First-principles data

Compound & Symmetry & System & Theory & Remark & Result \\
\hline
zinc-blende niobium nitride & - & - & r2SCAN & - & density of states within about 0.2 eV of the Fermi energy 0.680 states/eV per atom; average vF 3.816 10⁵ m/s; E − E_rocksalt 241.6 meV atom⁻¹ \\
anatase-type zirconia & - & uniaxially strained by -0.5% along [001] & PBEsol & - & strain energy 0.179 meV atom⁻¹; uniaxial stress (+ tensile, − compressive) -0.634 GPa \\
TiVO4 & Pc & - & PBE & - & unit cell dimension a 5.493 Å; b lattice parameter 4.609 Å; c lattice constant 5.456 Å; mass density 4.319 g/cm³; mean nearest-neighbor separation 1.848 Å; β angle of the conventional unit cell 115.0 degrees \\
AgGaSeTe & Cc & (001)-plane biaxial strain: -1.2% & PBEsol & doubtful: the gap is so narrow that the bands may be inverted & directionally averaged hole effective mass (harmonic mean) 0.080 m₀ \\
Hf2NbTi2C5 & R3m & (0001)-plane biaxial strain: -1.5% & PBE & - & density of states within about 0.2 eV of the Fermi energy 0.234 states/eV per atom; strain energy 9.222 meV atom⁻¹; average in-plane stress (tensile positive) -8.756 GPa \\
BiScO3 & R3m & - & PBE & - & calculated energy band gap 2.84 eV \\
MgTiGeO5 & Amm2 & (010)-plane biaxial strain: -1.2% & SevenNet-l3i5 (machine-learned potential) & - & volume per atom 11.3 Å3/atom \\
CuMnSeTe & Fmm2 & - & MACE-MPA-0 (machine-learned potential) & not the ground state; doubtful: it includes the strain energy of another functional's geometry & formation energy from the elements -0.24 eV atom⁻¹ \\